DFT results

Compound & Symmetry & System & Functional & Remark & Result \\
\hline
CaGeIrPtSi & Pmm2 & 1 + 1 superlattice & SevenNet-0 (machine-learned potential) & - & enthalpy of formation -0.85 eV/atom \\
Sr2HgSn & P4/mmm & - & MS-PBEl & doubtful: it includes the strain energy of another functional's geometry & enthalpy of formation -0.64 eV/atom \\
B$_{3}$C$_{2}$Gd$_{2}$ & Cmmm & - & rev-vdW-DF2+U & - & magnetic moment 2.05 Bohr magnetons per atom \\
Nb2SeS & Pmm2 & 1 + 1 superlattice & RPA@r2SCAN & - & enthalpy of formation -0.93 eV/atom \\
calcium aluminum tin germanide (Ca$_{2}$Al$_{4}$SnGe) & Cmmm & - & vdW-DF2 & - & enthalpy of formation -0.20 eV/atom \\
HfTiAs & I4/mmm & 1 + 1 superlattice & PET-OMAD-S (machine-learned potential) & - & mean atomic volume 17.6 Å^3/atom \\
AsCuGeTe & R3m & - & PET-OMat-S (machine-learned potential) & - & enthalpy of formation -0.05 eV/atom \\
NbZn$_{2}$Tl intermetallic & P4/mmm & - & HSE06 & - & calculated VBM–CBM gap 0.00 eV \\
BaGa3Si & I4mm & - & PET-MAD-S 1.6 (machine-learned potential) & - & mean atomic volume 21.8 Å^3/atom \\
FeCo$_{3}$Al$_{2}$ intermetallic & P4/mmm & - & PET-OMat-S (machine-learned potential) & - & enthalpy of formation -0.41 eV/atom \\
orthorhombic perovskite KNbO$_{3}$ & - & - & M08-HX & - & calculated VBM–CBM gap 6.71 eV \\
Sc$_{2}$Cu$_{4}$Al$_{3}$Ga$_{3}$ intermetallic & P6/mmm & 1 + 1 superlattice & r2SCAN & - & enthalpy of formation -0.35 eV/atom \\
Al$_{2}$Co$_{2}$NbRu$_{2}$Ta & P-4m2 & 1 + 1 superlattice & MACE-MPA-0 (machine-learned potential) & - & bulk modulus B 234 GPa \\
Pd$_{2}$AuZn intermetallic & P4/mmm & - & PET-MAD-S 1.6 (machine-learned potential) & - & mean atomic volume 15.2 Å^3/atom \\
titanium niobium carbide (TiNbC) & P3m1 & 3 + 3 superlattice & HSE06 & - & D(E) averaged from about 0.4 eV below to about 0.4 eV above E$_{F}$ 0.516 states/eV per atom \\
BaMgNSrZn & Pmmm & 3 + 3 superlattice & HSE12 & - & D(E) averaged from about 0.4 eV below to about 0.4 eV above E$_{F}$ 0.535 states/eV per atom \\
TiTaCu & P4/nmm & - & EAM (force field) & - & C$_{44}$ 70.43 GPa; max. Γ phonon freq. (computed cell) 243.2 cm-1; Hill-averaged Poisson ratio 0.333; speed of sound (longitudinal, polycrystalline) 3.994 km/s; S-wave velocity of the polycrystalline material 1.997 km/s; Debye temperature from elastic constants 263.8 K \\
niobium vanadium carbide (NbVC$_{2}$) & P4/mmm & 1 + 1 superlattice & r2SCAN & - & density ρ 6.817 g/cm^3; mean nearest-neighbour distance 2.164 Å; lattice parameter a 3.074 Å; lattice parameter c 4.328 Å; mean nearest-neighbour (NN) distance of niobium for a coordination number of 6 2.170 Å; mean nearest-neighbour (NN) distance of vanadium for a coordination number of 6 2.170 Å \\
Fe$_{3}$Ir intermetallic & P6$_{3}$/mmc & - & TM & - & calculated VBM–CBM gap 0.00 eV \\
Rh$_{4}$CuAl$_{3}$ intermetallic & Pmmm & - & LDA & doubtful: it includes the strain energy of another functional's geometry & enthalpy of formation -0.85 eV/atom \\
CdCsMgRbSb$_{2}$ & Pm & 2 + 2 superlattice & r2SCAN & - & Debye temperature from elastic constants 156.8 K \\
TiIrRh intermetallic & P2/c & 2 + 2 superlattice & PBEsol & - & Debye temperature from elastic constants 434.8 K \\
BaSrAu2Si2 & P-6m2 & 2 + 2 superlattice & SevenNet-l3i5 (machine-learned potential) & - & enthalpy of formation -0.62 eV/atom \\
zirconium titanium platinum silicide (ZrTiPt$_{2}$Si$_{4}$) & C2/m & 2 + 2 superlattice & r2SCAN & - & D(E) averaged from about 0.4 eV below to about 0.4 eV above E$_{F}$ 0.275 states/eV per atom \\
Ni$_{2}$ZrTi intermetallic & P-1 & 4 + 4 superlattice & optB88-vdW & - & D(E) averaged from about 0.4 eV below to about 0.4 eV above E$_{F}$ 0.833 states/eV per atom \\
lead cadmium sulfide (Pb$_{2}$CdS$_{3}$) & Immm & - & PET-OMAD-S (machine-learned potential) & - & bulk modulus B 57 GPa \\
CaGeNiPdSi & Pma2 & 2 + 2 superlattice & r2SCAN & - & mean atomic volume 16.8 Å^3/atom \\
Ta2NiIrP2 & Pmn21 & 2 + 2 superlattice & r2SCAN & - & mean nearest-neighbour (NN) distance of nickel for a coordination number of 12 2.666 Å \\
Y$_{6}$Ru$_{4}$ZnCd intermetallic & P4/mmm & 1 + 1 superlattice & MS1 & doubtful: differences from other cells or methods may come from unequal k-meshes, smearings or other settings & D(E) averaged from about 0.4 eV below to about 0.4 eV above E$_{F}$ 0.604 states/eV per atom \\
MgYCuAs2 & P3m1 & - & WC & doubtful: it includes the strain energy of another functional's geometry & enthalpy of formation -0.84 eV/atom \\
ScNiAl$_{2}$ intermetallic & Cmcm & - & PBEsol & - & enthalpy of formation -0.67 eV/atom \\
TiTaBi intermetallic & P4/nmm & - & HSE06 & doubtful: the average over energy may be far from the value at the Fermi level itself, and can even change the other way & D(E) averaged from about 0.4 eV below to about 0.4 eV above E$_{F}$ 0.440 states/eV per atom \\